Computed values

YCu3Ge (P4mm), on the lattice of YPt3Ge; GGA-PBEsol; ρ_0 × λ (∥ c) 11.67 10⁻¹⁶ Ω m²
Ti2SnPtS8 (P3m1); HSE; theoretical E_g^dir 1.218 eV